Mo(110), with half a layer of O in threefold hollows (2×1), surface Mo atom (bonded to O and 10 Mo, and to O of the adsorbate; 1.1 Å below the adsorbate-free surface's top heavy atom) beside intact adsorbed EtOH, coverage 0.89 per nm² / RPBE ΔSCF on r²SCAN+rVV10 geometries / EB(Mo 3d5/2) (EF = 0, calibrated to one experimental line): 228.14 eV / Mo 3d5/2 CLS relative to the substrate component: 0.24 eV
clean (100) surface of TiN, Mo atom (bonded to 6 C) of intact adsorbed Mo(CO)6, areal coverage of 0.86 per square nanometer / RPBE ΔSCF on r²SCAN+rVV10 geometries (remark: its lab check passed, but had no case like this; its calibration, in a metal, may not carry over; less sure for a transition metal in a compound) / EB(Mo 3d5/2) (EF = 0, calibrated to one experimental line): 228.69 eV